First-principles data

When the (310) surface of Cs2HgGe in Cmcm is calculated with r²SCAN, the surface energy γ is 0.24 J/m2.
We ran r²SCAN on ScWB<sub>4</sub> in Pbam and found that its ρ is 7.62 g cm⁻³, its ΔE vs. competing phases is 116 meV/atom and its cohesion energy is 6.73 eV/atom.
We ran r²SCAN on TaVN<sub>2</sub> in P-6m2 and found that its ρ is 11.10 g cm⁻³, its ΔE vs. competing phases is 70 meV/atom, its cohesion energy is 6.84 eV/atom and its DOS at the Fermi level is 0.05 per eV per atom.
We ran PBEsol on the (10-14) surface of Ti2VMo2C4 in P-3m1 and found that its work function Φ is 4.06 eV.
We ran r²SCAN on orthorhombic CaHfO<sub>3</sub> and found that its formation energy from the elements is -3.65 eV/atom. Experiment gives it a formation enthalpy of -425.1 kcal/mol (298 K).
We ran r2SCAN+rVV10 on ordered MgTe<sub>0.8</sub>Se<sub>0.2</sub> in P3m1 and found that its shear modulus μ is 13 GPa and its elastic modulus (E) is 36 GPa.
When Sr<sub>2</sub>Re<sub>2</sub>O<sub>9</sub> in P4/nmm is calculated with PBEsol, the magnetization M is 0.00 μ_B/atom.
When Ca<sub>2</sub>Y<sub>6</sub>SbSe<sub>7</sub> in R-3m is calculated with r²SCAN, the ρ is 5.33 g cm⁻³, the ΔE vs. competing phases is 6 meV/atom, the cohesion energy is 5.08 eV/atom and the DOS at the Fermi level is 0.31 per eV per atom.